First-principles data

- SnPb2S3 (space group I4/mmm), +0.75% uniaxial strain parallel to [001]: LDA E_strain 0.679 meV atom⁻¹, axial stress under uniaxial loading (tensile positive) 1.170 GPa
- ordered In0.25Ga0.75Se0.5S0.5 (space group P3m1), (0001) biaxial strain, ε = -0.75%: PBE+D3(BJ) E_strain 1.063 meV atom⁻¹, half-trace of the in-plane stress tensor (compression negative) -0.850 GPa
- LaMnAu2 (space group P4/mmm): PBEsol volume 20.0 Å³ per atom
- Bi2TiMoO8 (space group C2): WC computed electronic band gap 1.82 eV
- MnFe2Pt3Ni6 (space group Pmm2), (100) biaxial strain, ε = +2.4%: AM05 mean density of states in a window of roughly ±0.4 eV centred on E_F 0.864 states/eV per atom, spin polarization near E_F -35.45 %, maximum spin magnetic moment on a single atom 3.431 μ_B
- YGa3N4 (space group Cmmm), lattice fixed to that of YSc3N4: MACE-MPA-0 (machine-learned potential) (remark: without LO-TO splitting) highest optical phonon frequency at Γ 534 cm⁻¹
- KLaZr2O6 (space group Amm2): HSE06@PBE computed direct gap E_g,dir 5.609 eV
- Si8C7Ge (space group P3m1), under an applied pressure of 4 GPa: r2SCAN mean density of states in a window of roughly ±0.4 eV centred on E_F 0.096 states/eV per atom
- K4CdAs2 (space group R-3m): r2SCAN orientationally averaged effective hole mass (harmonic average) 2.046 m_0
- MoP (space group I41md), on the lattice of TaP: r2SCAN mean density of states in a window of roughly ±0.2 eV centred on E_F 0.607 states/eV per atom, mean Fermi speed 3.999 10⁵ m/s
- Hg6S3Se2Te (space group P3m1): HSE03 computed electronic band gap 0.00 eV
- cubic double perovskite Sr2CdWO6 (space group Fm-3m), at 2 GPa: PW91 computed direct gap E_g,dir 3.120 eV